{"formula": "CsKF2", "sg": "R-3m", "xc": "DFT-PBE", "atomic volume [Å^3/atom]": 24}
{"formula": "monoclinic ScCu₂InO₄", "sg": "C2/m, #12", "xc": "MACE-MPA-0 (machine-learned potential)", "VRH shear modulus G [GPa]": 34.54, "isotropic Young's modulus in the Voigt–Reuss–Hill (VRH) scheme [GPa]": 94.43, "ν_H": 0.367, "polycrystalline P-wave velocity [km/s]": 5.573, "shear sound speed (polycrystalline) [km/s]": 2.554, "Debye temperature from elastic constants [K]": 357.6}
{"formula": "cubic Ti₃Pt", "sg": "Pm3̄n, #223", "case": "+3% uniaxial strain along [111]", "xc": "DFT-PBE", "average DOS within approximately ±0.2 eV of the Fermi level [states/eV per atom]": 1.242, "total energy per atom referenced to zero strain [meV/atom]": 6.057, "uniaxial stress σ (positive in tension) [GPa]": 4.310}
{"formula": "SrFe2HfO6", "sg": "R3", "case": "+3% biaxial strain in the (0001) plane", "xc": "optB88-vdW", "remark": "doubtful", "average electron effective mass [m_e]": 4.52}
{"formula": "Y2Sc2InN5", "sg": "R3m", "case": "+1.5% biaxial strain in the (0001) plane", "xc": "DFT-PBEsol", "atomic volume [Å^3/atom]": 13}
{"formula": "monoclinic TiNbMoSi₆", "sg": "P2, #3", "case": "+2.4% biaxial strain in the (001) plane", "xc": "PET-OMAD-S (machine-learned potential)", "atomic volume [Å^3/atom]": 14}
{"formula": "monoclinic Ge₄TiSnO₈", "sg": "P2/m, #10", "xc": "DFT-PBEsol", "harmonic average of the effective mass of holes over crystal directions [m_e]": 0.884}
{"formula": "orthorhombic In₂AlN₃", "sg": "Cmc2₁, #36", "case": "-2.4% biaxial strain in the (100) plane", "xc": "DFT-PBE", "first-shell In bond distance (max.) [Å]": 2.178, "strain along the (100) plane normal [%]": 1.986}
{"formula": "SnSiSSe₃", "case": "sheet", "xc": "DFT-HSE06", "calculated E_g^dir [eV]": 1.383}
{"formula": "trigonal Co₃ZnSi₅", "sg": "P3m1, #156", "case": "+1.2% biaxial strain in the (0001) plane", "xc": "GFN1-xTB (tight binding)", "atomic volume [Å^3/atom]": 14}
{"formula": "TiMoCo6", "sg": "P-6m2", "case": "+2.4% biaxial strain in the (0001) plane", "xc": "DFT (LDA)", "average DOS within approximately ±0.2 eV of the Fermi level [states/eV per atom]": 1.093}
{"formula": "tetragonal Pb₂ZrSnO₆", "sg": "I4/m, #87", "xc": "DFT-PBE", "average electron effective mass [m_e]": 0.31}
{"formula": "tetragonal Cu₆InSn", "sg": "P4/mmm, #123", "xc": "revPBE", "atomic volume [Å^3/atom]": 15}
{"formula": "orthorhombic Sn₃SiO₈", "sg": "Cmmm, #65", "case": "at 20 GPa", "xc": "DFT-PBE", "atomic volume [Å^3/atom]": 10}
{"formula": "TaNbVN3", "sg": "P-6", "case": "+2% biaxial strain in the (11-20) plane", "xc": "DFT-PBEsol", "unit-cell edge length a [Å]": 5.144, "lattice parameter c [Å]": 2.869, "density [g/cm3]": 9.426, "average nearest-neighbour interatomic distance [Å]": 2.047, "minimum first-shell distance around V [Å]": 2.080, "first-shell V bond distance (max.) [Å]": 2.106}
{"formula": "tetragonal HfZr₂GeO₈", "sg": "P4̄m2, #115", "case": "at 16 GPa", "xc": "DFT-PBE", "calculated E_gap [eV]": 1.3}